Simulation summary

| Compound | Space group | Case | Theory | Remark | Result |
|---|---|---|---|---|---|
| Ta$_{4}$TiW$_{5}$ | No. 123 | - | PET-OMAD-S (machine-learned potential) | - | heat of formation -0.04 eV/atom |
| In$_{3}$SbTe$_{2}$ | No. 71 | under 0.5 GPa pressure | DFT (r2SCAN) | - | lowest optical-branch frequency at the BZ center (negative for an imaginary mode) 49.51 cm⁻¹ |
| Y3PdMg2 | P4/mmm | - | DFT (r2SCAN) | without LO-TO splitting | highest phonon wavenumber at q = 0 (without LO–TO splitting) 233 cm⁻¹ |
| ordered Si$_{0.125}$Ge$_{0.875}$ | No. 115 | ε_[110] = -2%, uniaxial | DFT (PBEsol) | - | E$_{strain}$ 2.706 meV atom⁻¹; uniaxial stress σ (positive in tension) -1.887 GPa |
| PdCaF$_{6}$ | No. 148 | - | DD-RSH-CAM | - | calculated band gap 8.46 eV |
| Sr$_{5}$MgO$_{6}$ | No. 12 | +3% biaxial strain parallel to (100) | HSE06+BSE | - | index of refraction at 589 nm (excitons included) 2.022 |
| HfV2In4 | I4/mmm | - | PBEsol+DMFT | - | maximum long-time d-shell magnetic moment in the paramagnetic phase 0.634 Bohr magnetons; max. d-shell μ$_{inst}$ 2.125 Bohr magnetons; quasiparticle mass enhancement 1.538 |
| PdIr$_{7}$Si$_{4}$ | No. 121 | - | DFT (PBEsol) | without LO-TO splitting | highest phonon wavenumber at q = 0 (without LO–TO splitting) 403 cm⁻¹ |